calcium ferrite-type CaAl2O4 [Pnma], (001)-plane biaxial strain: -3% / r²SCANh / calculated bandgap energy 6.18 eV
AuBa5Zn4 [P4/mmm], -1.5% strain applied along the [100] axis / AM05 / calculated bandgap energy 0.00 eV
ordered Si0.5Ge0.4Sn0.1 [Imm2] / evGW0@r²SCAN / calculated bandgap energy 0.60 eV
C5H3Cl2N [Fmm2] / r²SCAN+rVV10 / calculated bandgap energy 3.90 eV
In3Al3P4As2 [P3m1], +2% biaxial strain in the (0001) plane / MS0 / calculated bandgap energy 1.40 eV
ordered Ti0.25Zr0.75SSe [P3m1] / M08-SO / calculated bandgap energy 3.15 eV
post-perovskite CaO3Pt, shear strain of +0.75% between the [100] and [010] directions / HSE12 / calculated bandgap energy 3.57 eV
As2BiInSe2Te4 [Pm] / B3LYP (remark: doubtful) / calculated bandgap energy 0.91 eV
Ag2Co5Ir [Amm2], +0.5% strain applied along the [001] axis / PBEsol+DMFT / calculated bandgap energy 0.00 eV
MoSe8Ti2Zr [C2/m] / HSE06 / calculated bandgap energy 0.00 eV
AuPbBi [Fddd] / WC / calculated bandgap energy 0.00 eV
Cs3H3MoO3 [R3] / GGA-PBEsol / calculated bandgap energy 2.87 eV
C2HgN2Se2 [C2/m], lattice fixed to that of C2HgN2S2 / DD-PBE0 / calculated bandgap energy 3.41 eV
As4KN3O6 [P6/mmm] / HSE06+D3(BJ) / calculated bandgap energy 4.19 eV
GeO6PbTe [P-6c2] / DSH / calculated bandgap energy 4.56 eV
AuBiS [P1] / HSE06 / calculated bandgap energy 0.45 eV
HgLi8 [I4/mmm] / GGA-PBEsol / calculated bandgap energy 0.00 eV
W2Zr3 [I4/mmm], +0.8% strain applied along the [001] axis / r²SCAN / calculated bandgap energy 0.00 eV
KNb3O9Rb2 [P3m1] / revPBE0 / calculated bandgap energy 4.86 eV
BaGeLi2S3Se [Cm] / HSE06 / calculated bandgap energy 2.99 eV
Co5IrNi [I4mm] / r²SCAN / calculated bandgap energy 0.00 eV
CsLaS2 [R-3m], -0.8% biaxial strain in the (11-20) plane / HSE06@PBE / calculated bandgap energy 3.33 eV
Ag3SSe3Ta [R3m], (11-20)-plane biaxial strain: -1% / HSE06 / calculated bandgap energy 2.48 eV
platinum(II) oxide [F-43m] / SCAN / calculated bandgap energy 0.00 eV [measured: PtO (phase not stated): band gap = 1.3 eV (anodic passive film on the metal)]
TaNiGa [Cmcm] / HSE06 / calculated bandgap energy 0.00 eV
GeNi3Si2Ti3 [P-6] / rSCAN / calculated bandgap energy 0.00 eV
C3Ti2V2 [C2/m], (001) biaxial strain, ε∥ = -2.25%, ε⊥ = 0 / r²SCAN / calculated bandgap energy 0.00 eV
MgS4Ta2 [Pnnm] / MN15 / calculated bandgap energy 2.34 eV
AuSb2U [P4/nmm], (001)-plane biaxial strain: +2% / r²SCAN+SOC / calculated bandgap energy 0.00 eV
BiIn4P2Sb [Pmm2], under uniaxial strain of -1.5% in the [100] direction, other dimensions fixed / HSE06 / calculated bandgap energy 0.00 eV
Au2CuPbS4 [I-42m] / HSE06 / calculated bandgap energy 0.00 eV
FH4Na5 [R-3m], (0001) biaxial strain, ε∥ = +1%, ε⊥ = 0 / vdW-DF / calculated bandgap energy 3.88 eV